Computed values

r2SCAN+D3(BJ)-ATM predicts that KRbSnTe<sub>4</sub>Zn (I222) has a highest zone-centre vibration of the computed cell of 202.7 cm⁻¹.

HSE gives ordered Mg<sub>0.5</sub>Cd<sub>0.5</sub>Se (P-4m2) (-3.6% biaxial strain parallel to (001)) a computed smallest direct gap of 2.449 eV.